{"compound": "cubic BAs(110) on a rhombohedral MgPdF6(01-12) substrate", "method": "r²SCAN+rVV10 with HSE06 band edges", "valence offset (film less substrate) [eV]": 2.57, "conduction offset (film less substrate) [eV]": 0.0865}